[DFT-r2SCAN] monoclinic ScZr₄Os₅(010) surface in No. 12: surface energy per unit area = 2.7 J/m2
[DFT-r2SCAN] orthorhombic LiAl₂NbN₄(120) surface in No. 31: surface energy per unit area = 1.9 J/m2